Calculated properties

r²SCAN+rVV10 gives BaPt4Bi12 (space group Im-3) an electrons per atom (filled shells, Bi 6p) of 3.2 and a band centre from the Fermi level (filled shells, Bi 6p) of -3.14 eV.
r²SCAN+rVV10 gives Bi3YLa3 (space group P2_13) an electrons per atom (filled shells, La 5d) of 2.2, a band centre from the Fermi level (filled shells, La 5d) of -2.14 eV, an electrons per atom (filled shells, La 4f) of 0.1, a band centre from the Fermi level (filled shells, La 4f) of -1.69 eV, an electrons per atom (filled shells, Y 4d) of 1.9 and a band centre from the Fermi level (filled shells, Y 4d) of -1.98 eV.
r²SCAN+rVV10 predicts that Bi2Ba3 (space group P-3m1) has an electrons per atom (filled shells, Ba 5p) of 6.0, a band centre from the valence band top (filled shells, Ba 5p) of -14.07 eV, an electrons per atom (filled shells, Bi 6s) of 1.8, a band centre from the valence band top (filled shells, Bi 6s) of -9.78 eV, an electrons per atom (filled shells, Bi 6p) of 4.9 and a band centre from the valence band top (filled shells, Bi 6p) of -1.30 eV.
r2SCAN predicts that Ni4NdSi (space group Cmmm) has an electrons per atom (filled shells, Nd 5d) of 2.5, a band centre from the Fermi level (filled shells, Nd 5d) of -2.93 eV, an electrons per atom (filled shells, Ni 3d) of 8.9, a band centre from the Fermi level (filled shells, Ni 3d) of -2.00 eV, an electrons per atom (filled shells, Si 3p) of 3.1 and a band centre from the Fermi level (filled shells, Si 3p) of -4.22 eV.
r²SCAN+rVV10 gives SnCd2GeAs4 (space group I-4) an electrons per atom (filled shells, Cd 4d) of 10, a band centre from the valence band top (filled shells, Cd 4d) of -8.59 eV, an electrons per atom (filled shells, Sn 5s) of 1.3, a band centre from the valence band top (filled shells, Sn 5s) of -8.09 eV, an electrons per atom (filled shells, Sn 5p) of 2.2 and an electrons per atom (filled shells, Ge 4s) of 1.3.
r²SCAN+rVV10 gives ZnLa6Sb2 (space group P-62m) an electrons per atom (filled shells, La 5d) of 2.3, a band centre from the Fermi level (filled shells, La 5d) of -1.48 eV, an electrons per atom (filled shells, La 4f) of 0.1, a band centre from the Fermi level (filled shells, La 4f) of -1.18 eV, an electrons per atom (filled shells, Zn 3d) of 9.9 and a band centre from the Fermi level (filled shells, Zn 3d) of -6.95 eV.
r2SCAN predicts that Ru2MgBa3O9 (space group P-3m1) has an electrons per atom (filled shells, Ba 5p) of 5.9, a band centre from the valence band top (filled shells, Ba 5p) of -10.78 eV, an electrons per atom (filled shells, Ru 4d) of 5.6, a band centre from the valence band top (filled shells, Ru 4d) of -4.21 eV, an electrons per atom (filled shells, O 2p) of 5.1 and a band centre from the valence band top (filled shells, O 2p) of -2.74 eV.
r²SCAN+U predicts that MoHg3Se2F6 (space group P-1) has an electrons per atom (filled shells, F 2p) of 5.6 and a band centre from the valence band top (filled shells, F 2p) of -4.22 eV.
r2SCAN gives In3GdS6 (space group P2_1/m) an electrons per atom (filled shells, Gd 5d) of 1.8, an electrons per atom (filled shells, Gd 4f) of 7.1, a band centre from the valence band top (filled shells, Gd 4f) of -4.56 eV, an electrons per atom (filled shells, In 5s) of 0.9, a band centre from the valence band top (filled shells, In 5s) of -6.05 eV and an electrons per atom (filled shells, In 5p) of 1.5.
r2SCAN predicts that AlSc2La (space group P4/mmm) has an electrons per atom (filled shells, Al 3p) of 2.5 and a band centre from the Fermi level (filled shells, Al 3p) of -2.29 eV.
r²SCAN+U predicts that V3O11P2 (space group P2_1/c) has an electrons per atom (filled shells, V 3d) of 2.9, a band centre from the valence band top (filled shells, V 3d) of -3.70 eV, an electrons per atom (filled shells, P 3p) of 1.0, a band centre from the valence band top (filled shells, P 3p) of -6.47 eV, an electrons per atom (filled shells, O 2p) of 4.9 and a band centre from the valence band top (filled shells, O 2p) of -4.11 eV.
r2SCAN predicts that GaTiRh2 (space group I4/mmm) has an electrons per atom (filled shells, Rh 4d) of 8.3, a band centre from the Fermi level (filled shells, Rh 4d) of -3.21 eV, an electrons per atom (filled shells, Ti 3d) of 2.7, a band centre from the Fermi level (filled shells, Ti 3d) of -2.87 eV, an electrons per atom (filled shells, Ga 4s) of 1.2 and a band centre from the Fermi level (filled shells, Ga 4s) of -7.61 eV.
r2SCAN predicts that Ir3RhY2Ge4 (space group P-4m2) has an electrons per atom (filled shells, Y 4d) of 2.0, a band centre from the Fermi level (filled shells, Y 4d) of -2.76 eV, an electrons per atom (filled shells, Rh 4d) of 8.4, a band centre from the Fermi level (filled shells, Rh 4d) of -2.88 eV, an electrons per atom (filled shells, Ir 5d) of 8.1 and a band centre from the Fermi level (filled shells, Ir 5d) of -3.15 eV.
r2SCAN gives Ti3MoGa (space group Cmcm) an electrons per atom (filled shells, Ti 3d) of 2.9, a band centre from the Fermi level (filled shells, Ti 3d) of -1.38 eV, an electrons per atom (filled shells, Mo 4d) of 5.5, a band centre from the Fermi level (filled shells, Mo 4d) of -1.76 eV, an electrons per atom (filled shells, Ga 4s) of 1.1 and a band centre from the Fermi level (filled shells, Ga 4s) of -7.17 eV.
r²SCAN+U predicts that HgCdNiF6 (space group P-31c) has an electrons per atom (filled shells, Hg 5d) of 9.9, a band centre from the valence band top (filled shells, Hg 5d) of -3.85 eV, an electrons per atom (filled shells, Cd 4d) of 10, a band centre from the valence band top (filled shells, Cd 4d) of -5.49 eV, an electrons per atom (filled shells, Ni 3d) of 8.1 and a band centre from the valence band top (filled shells, Ni 3d) of -1.44 eV.
r2SCAN gives LaFe4Ge6 (space group I-42m) an electrons per atom (filled shells, La 5d) of 2.4, a band centre from the Fermi level (filled shells, La 5d) of -3.50 eV, an electrons per atom (filled shells, La 4f) of 0.2, a band centre from the Fermi level (filled shells, La 4f) of -1.82 eV, an electrons per atom (filled shells, Fe 3d) of 7.0 and a band centre from the Fermi level (filled shells, Fe 3d) of -2.22 eV.
r²SCAN+rVV10 predicts that Fr3AuPo (space group P63/m) has an electrons per atom (filled shells, Au 5d) of 9.9, a band centre from the Fermi level (filled shells, Au 5d) of -4.19 eV, an electrons per atom (filled shells, Po 6p) of 5.3 and a band centre from the Fermi level (filled shells, Po 6p) of -2.38 eV.
r2SCAN predicts that InMnCo2 (space group P4/mmm) has an electrons per atom (filled shells, In 5p) of 2.6 and a band centre from the Fermi level (filled shells, In 5p) of -3.75 eV.
r2SCAN predicts that Hf2VGa2 (space group P4/mbm) has an electrons per atom (filled shells, Ga 4p) of 2.5 and a band centre from the Fermi level (filled shells, Ga 4p) of -2.80 eV.
r2SCAN predicts that Sn4NiCoY2 (space group Pm) has an electrons per atom (filled shells, Sn 5s) of 1.4, a band centre from the Fermi level (filled shells, Sn 5s) of -7.94 eV, an electrons per atom (filled shells, Sn 5p) of 2.9 and a band centre from the Fermi level (filled shells, Sn 5p) of -3.24 eV.
r2SCAN gives ReRbO3S (space group P2_1/c) an electrons per atom (filled shells, S 3p) of 4.5 and a band centre from the valence band top (filled shells, S 3p) of -0.99 eV.
r2SCAN predicts that CaAuGaAl2 (space group I4mm) has an electrons per atom (filled shells, Au 5d) of 9.6, a band centre from the Fermi level (filled shells, Au 5d) of -5.55 eV, an electrons per atom (filled shells, Ga 4s) of 1.2, a band centre from the Fermi level (filled shells, Ga 4s) of -6.59 eV, an electrons per atom (filled shells, Ga 4p) of 2.8 and a band centre from the Fermi level (filled shells, Ga 4p) of -2.70 eV.
r2SCAN gives Rb5(HF2)F4·2H2O (space group Pccn) an electrons per atom (filled shells, F 2p) of 5.8 and a band centre from the valence band top (filled shells, F 2p) of -1.05 eV.
r2SCAN predicts that Al4ZrSc3 (space group Pmma) has an electrons per atom (filled shells, Sc 3d) of 1.9, a band centre from the Fermi level (filled shells, Sc 3d) of -1.73 eV, an electrons per atom (filled shells, Zr 4d) of 3.3, a band centre from the Fermi level (filled shells, Zr 4d) of -1.77 eV, an electrons per atom (filled shells, Al 3p) of 2.4 and a band centre from the Fermi level (filled shells, Al 3p) of -2.67 eV.
r2SCAN gives Rh2ZnNa2O6 (space group C2/m) an electrons per atom (filled shells, Zn 3d) of 9.9, a band centre from the valence band top (filled shells, Zn 3d) of -5.32 eV, an electrons per atom (filled shells, Rh 4d) of 7.0, a band centre from the valence band top (filled shells, Rh 4d) of -3.24 eV, an electrons per atom (filled shells, O 2p) of 5.0 and a band centre from the valence band top (filled shells, O 2p) of -3.70 eV.
r2SCAN predicts that OsRb3H7 (space group Fmm2) has an electrons per atom (filled shells, Rb 4p) of 6.0, a band centre from the valence band top (filled shells, Rb 4p) of -11.53 eV, an electrons per atom (filled shells, Os 5d) of 7.3, a band centre from the valence band top (filled shells, Os 5d) of -1.74 eV, an electrons per atom (filled shells, H 1s) of 1.3 and a band centre from the valence band top (filled shells, H 1s) of -3.16 eV.
r²SCAN+rVV10 gives AgTeSe (space group R3m) an electrons per atom (filled shells, Se 4p) of 4.5 and a band centre from the Fermi level (filled shells, Se 4p) of -3.44 eV.
r²SCAN+U predicts that MnSnF6 (space group R-3) has an electrons per atom (filled shells, F 2p) of 5.7 and a band centre from the valence band top (filled shells, F 2p) of -4.22 eV.
r2SCAN gives Al2PtLa (space group Cmcm) an electrons per atom (filled shells, La 5d) of 2.2, a band centre from the Fermi level (filled shells, La 5d) of -2.11 eV, an electrons per atom (filled shells, La 4f) of 0.2, a band centre from the Fermi level (filled shells, La 4f) of -1.78 eV, an electrons per atom (filled shells, Pt 5d) of 9.0 and a band centre from the Fermi level (filled shells, Pt 5d) of -4.08 eV.
r²SCAN+U gives K3NiNp2O9 (space group P3m1) an electrons per atom (filled shells, K 3p) of 6.0, a band centre from the valence band top (filled shells, K 3p) of -11.60 eV, an electrons per atom (filled shells, Ni 3d) of 8.1, a band centre from the valence band top (filled shells, Ni 3d) of -2.62 eV, an electrons per atom (filled shells, Np 6d) of 1.8 and a band centre from the valence band top (filled shells, Np 6d) of -3.39 eV.
r²SCAN+U gives nickel chromite (NiCr2O4) (space group I4_1/amd) an electrons per atom (filled shells, Ni 3d) of 8.1, a band centre from the valence band top (filled shells, Ni 3d) of -3.85 eV, an electrons per atom (filled shells, Cr 3d) of 4.1, a band centre from the valence band top (filled shells, Cr 3d) of -2.52 eV, an electrons per atom (filled shells, O 2p) of 5.1 and a band centre from the valence band top (filled shells, O 2p) of -4.12 eV.
r2SCAN gives In3Ag2Y2 (space group C2/m) an electrons per atom (filled shells, Y 4d) of 2.0, a band centre from the Fermi level (filled shells, Y 4d) of -1.82 eV, an electrons per atom (filled shells, Ag 4d) of 9.7, a band centre from the Fermi level (filled shells, Ag 4d) of -5.41 eV, an electrons per atom (filled shells, In 5s) of 1.1 and a band centre from the Fermi level (filled shells, In 5s) of -6.07 eV.